{"compound": "intermetallic CrRuFe2", "space_group": "P4/mmm, tetragonal", "system": "+2.4% uniaxial strain along [110]", "method": "SevenNet-l3i5 (machine-learned potential)", "energy relative to the unstrained cell [meV/atom]": 4.901, "uniaxial stress, positive in tension [GPa]": 5.101}
{"compound": "BaIrPtO6", "space_group": "P312", "system": "+0.5% biaxial strain in the (0001) plane", "method": "LDA", "remark": "doubtful", "energy relative to the unstrained cell [meV/atom]": 0.579, "mean in-plane stress, positive in tension [GPa]": 1.245}
{"compound": "strontium silver zinc phosphide (Sr3Ag2Zn2P4)", "space_group": "P-3m1, trigonal", "system": "-1.2% biaxial strain in the (10-10) plane", "method": "PET-OMat-S (machine-learned potential)", "energy relative to the unstrained cell [meV/atom]": 2.305, "mean in-plane stress, positive in tension [GPa]": -1.387}
{"compound": "In4SSeTe2", "space_group": "R3m, rhombohedral", "system": "+2.25% biaxial strain in the (0001) plane", "method": "r2SCAN+D4", "energy relative to the unstrained cell [meV/atom]": 6.820, "mean in-plane stress, positive in tension [GPa]": 1.462}
{"compound": "intermetallic Ru4NiAl5", "space_group": "C2/m, monoclinic", "system": "+3% uniaxial strain along [010], other dimensions held", "method": "PET-MAD-S 1.6 (machine-learned potential)", "energy relative to the unstrained cell [meV/atom]": 12.25, "uniaxial stress, positive in tension [GPa]": 9.823}
{"compound": "LiCrO2", "space_group": "C2/m", "system": "-1.5% biaxial strain in the (001) plane", "method": "MACE-MPA-0 (machine-learned potential)", "remark": "doubtful", "energy relative to the unstrained cell [meV/atom]": 4.892, "mean in-plane stress, positive in tension [GPa]": -5.837}
{"compound": "magnesium rhodium cobalt carbide (MgRhCo2C)", "space_group": "P4/mmm, tetragonal", "system": "+2.25% biaxial strain in the (001) plane", "method": "PBEsol", "energy relative to the unstrained cell [meV/atom]": 15.61, "mean in-plane stress, positive in tension [GPa]": 9.506}
{"compound": "calcium copper iron germanide (CaCuFeGe2)", "space_group": "I-4m2, tetragonal", "system": "-1.2% biaxial strain in the (001) plane", "method": "r²SCAN", "remark": "not the ground state; doubtful", "energy relative to the unstrained cell [meV/atom]": 1.911, "mean in-plane stress, positive in tension [GPa]": -1.282}